[r2SCAN+SOC] GaIn3N6Sc2(100) slab (space group C2/m, #12), d_slab = 4.8 Å (remark: doubtful: it includes the strain energy of another functional's geometry): surface energy = 2.16 J m⁻²
[DFT (r2SCAN)] AlCuGa2IrNi (space group I4mm, #107): cell volume per atom = 12.9 A^3/atom